Calculated properties

According to HSE06, As on Si's site near the interface of SiO2 on Si(001) (model 3) (site in the amorphous SiO₂ film, 1.6 Å off interface 2, CN = 4 (O)) (remark: one site in one model; this method missed its lab check) has an E(0/-1) − EV, with EV of Si of 0.94 eV, an Ec − E(0/-1), Si of 0.19 eV, a thermodynamic charge-state transition energy (0/-1) measured from the valence band top of amorphous SiO₂ of 4.98 eV and a separation between the amorphous SiO₂ conduction-band edge and the 0/-1 trap level, EC − Et of 2.49 eV.